Formula  Symmetry  Theory  Result
Sr6PdPt  R-3, no. 148  DFT (r2SCAN)  energy width of the hyperbolic regime 0.00 eV; chroma 15; lightness in CIE L*a*b* colour space 82; CIELAB a* 0.00; b* 15; smallest eigenvalue of the plasma frequency tensor 2.07 eV
SrBi5  P4/mmm, no. 123  DFT (r2SCAN)  energy width of the hyperbolic regime 0.00 eV; chroma 2; lightness in CIE L*a*b* colour space 91; CIELAB a* -1; b* 2; smallest eigenvalue of the plasma frequency tensor 5.63 eV
YNi2B2C  I4/mmm  DFT (r2SCAN)  energy width of the hyperbolic regime 0.00 eV; chroma 4; lightness in CIE L*a*b* colour space 76; CIELAB a* 4; b* -2; smallest eigenvalue of the plasma frequency tensor 4.34 eV
VMo2SiC  Cmcm, no. 63  DFT (r2SCAN)  energy width of the hyperbolic regime 0.00 eV; chroma 1; lightness in CIE L*a*b* colour space 79; CIELAB a* 0.00; b* -1; smallest eigenvalue of the plasma frequency tensor 3.68 eV
Hf3Rh5  Pbam, no. 55  DFT (r2SCAN)  energy width of the hyperbolic regime 0.00 eV; chroma 5; lightness in CIE L*a*b* colour space 77; CIELAB a* 2; b* 4; smallest eigenvalue of the plasma frequency tensor 2.81 eV
ScPt2Al  Fm-3m, no. 225  DFT (r2SCAN)  energy width of the hyperbolic regime 0.00 eV; chroma 33; lightness in CIE L*a*b* colour space 78; CIELAB a* 14; b* 30; smallest eigenvalue of the plasma frequency tensor 6.45 eV
CaMg4Pd  Cmcm, no. 63  DFT (r2SCAN)  energy width of the hyperbolic regime 0.00 eV; chroma 4; lightness in CIE L*a*b* colour space 92; CIELAB a* 1; b* 4; smallest eigenvalue of the plasma frequency tensor 5.07 eV
MgIn2  P4/mmm  DFT (r2SCAN)  energy width of the hyperbolic regime 0.00 eV; chroma 0.00; lightness in CIE L*a*b* colour space 95; CIELAB a* 0.00; b* 0.00; smallest eigenvalue of the plasma frequency tensor 7.07 eV
ordered ZrSb0.5P0.5  P6_3/mmc, no. 194  DFT (r2SCAN)  energy width of the hyperbolic regime 0.00 eV; chroma 1; lightness in CIE L*a*b* colour space 73; CIELAB a* 0.00; b* 1; smallest eigenvalue of the plasma frequency tensor 2.30 eV
Ti2NbRe  Fm-3m, no. 225  DFT (r2SCAN)  energy width of the hyperbolic regime 0.00 eV; chroma 3; lightness in CIE L*a*b* colour space 75; CIELAB a* 1; b* -3; smallest eigenvalue of the plasma frequency tensor 5.27 eV
Cu3NiS8  R-3, no. 148  DFT (r2SCAN)  energy width of the hyperbolic regime 0.00 eV; chroma 20; lightness in CIE L*a*b* colour space 49; CIELAB a* 4; b* -19; smallest eigenvalue of the plasma frequency tensor 3.80 eV
Y3Mg3Pt4Au2  P-3m1  DFT (r2SCAN)  energy width of the hyperbolic regime 0.00 eV; chroma 23; lightness in CIE L*a*b* colour space 86; CIELAB a* -3; b* 22; smallest eigenvalue of the plasma frequency tensor 6.16 eV
SrAuSi3  I4mm, no. 107  DFT (r2SCAN)  energy width of the hyperbolic regime 0.07 eV; chroma 2; lightness in CIE L*a*b* colour space 78; CIELAB a* -2; b* 0.00; smallest eigenvalue of the plasma frequency tensor 2.56 eV
α-Pt2Si  -  DFT (r2SCAN)  energy width of the hyperbolic regime 0.00 eV; chroma 4; lightness in CIE L*a*b* colour space 82; CIELAB a* 1; b* 3; smallest eigenvalue of the plasma frequency tensor 6.19 eV
2H-NbTe2  -  r2SCAN+rVV10  energy width of the hyperbolic regime 0.02 eV; chroma 7; lightness in CIE L*a*b* colour space 69; CIELAB a* -4; b* 6; smallest eigenvalue of the plasma frequency tensor 0.39 eV
CuTeS  P2_13, no. 198  DFT (r2SCAN)  energy width of the hyperbolic regime 0.00 eV; chroma 7; lightness in CIE L*a*b* colour space 72; CIELAB a* -6; b* 4; total solar absorptance of a smooth, flat surface 55 %
Zr2Se2S  C2/m, no. 12  DFT (r2SCAN)  energy width of the hyperbolic regime 0.00 eV; chroma 9; lightness in CIE L*a*b* colour space 55; CIELAB a* 9; b* 0.00; smallest eigenvalue of the plasma frequency tensor 2.97 eV
HfCu2P2  P-3m1, no. 164  DFT (r2SCAN)  energy width of the hyperbolic regime 0.00 eV; chroma 3; lightness in CIE L*a*b* colour space 71; CIELAB a* 0.00; b* -3; smallest eigenvalue of the plasma frequency tensor 2.43 eV
ThCr2Si2-type SrPd2Sb2  -  DFT (r2SCAN)  energy width of the hyperbolic regime 0.00 eV; chroma 3; lightness in CIE L*a*b* colour space 72; CIELAB a* 2; b* -1; smallest eigenvalue of the plasma frequency tensor 4.63 eV
Ba2Bi  I4/mmm, no. 139  r2SCAN+rVV10  energy width of the hyperbolic regime 0.22 eV; chroma 3; lightness in CIE L*a*b* colour space 69; CIELAB a* -2; b* 1; smallest eigenvalue of the plasma frequency tensor 0.53 eV
CdIn2Sn2  P-3m1, no. 164  r2SCAN+rVV10  energy width of the hyperbolic regime 0.00 eV; chroma 0.00; lightness in CIE L*a*b* colour space 96; CIELAB a* 0.00; b* 0.00; smallest eigenvalue of the plasma frequency tensor 7.80 eV
SrGa2  P6/mmm  DFT (r2SCAN)  energy width of the hyperbolic regime 0.00 eV; chroma 17; lightness in CIE L*a*b* colour space 72; CIELAB a* 13; b* 11; smallest eigenvalue of the plasma frequency tensor 2.72 eV
CaNi2Si2  I4/mmm  DFT (r2SCAN)  energy width of the hyperbolic regime 0.00 eV; lightness in CIE L*a*b* colour space 72; smallest eigenvalue of the plasma frequency tensor 5.46 eV; −Re(ε)/Im(ε) at a wavelength of 633 nm 0.35
LiSrBi2Br  Cmcm, no. 63  r2SCAN+rVV10  energy width of the hyperbolic regime 2.93 eV; chroma 11; lightness in CIE L*a*b* colour space 84; CIELAB a* -2; b* 11; smallest eigenvalue of the plasma frequency tensor 0.39 eV